Compound & Space group & System & Method & Result \\
\hline
ordered Ge$_{2.5}$Si$_{0.5}$N$_{4}$ & Pm & neutral vacant Ge site (VGe) (site 4 of 5), cell size N$_{atoms}$ = 28 & PBEsol & average outward displacement of the defect's nearest neighbors -0.020 Å; largest host-atom relaxation distance 0.292 Å \\
ordered Hg$_{0.5}$Zn$_{0.5}$Te & P6$_{3}$mc & neutral Hg on the Zn site (HgZn), cell size N$_{atoms}$ = 32 & r2SCAN0 & computed largest eigenvalue gap in the neighborhood of the Fermi level 1.626 eV; computed gap between the highest occupied and lowest unoccupied levels 1.626 eV \\